{"formula": "SrSbO3", "sg": "P21/c", "xc": "HSE06", "atomic volume [Å³ per atom]": 14}
{"formula": "Mg4TiN4", "sg": "P-1", "xc": "HSE06", "atomic volume [Å³ per atom]": 12}
{"formula": "Hf16Sc7AgN16", "sg": "Fmmm", "xc": "r2SCAN", "atomic volume [Å³ per atom]": 14}
{"formula": "ZrAu2Cd", "sg": "Fm-3m", "xc": "r2SCAN", "atomic volume [Å³ per atom]": 19}